| crystal | space group | system | method | remark | result |
|---|---|---|---|---|---|
| MnP-type RhSb | - | (001)-oriented surface, t_film = 12.6 Å | DFT (LDA) | - | theoretical band gap 0.0 eV |
| HfPt2S3Se3 | Cm | sheet, 3 layers | SCAN+rVV10 | doubtful | electron affinity 5.2 eV |